Simulation summary

r²SCAN run on ordered Cd0.8Hg0.2S0.8Se0.2 (010) (Imm2, No. 44), film 6.3 angstroms in thickness finished: ionization energy = 5.77 eV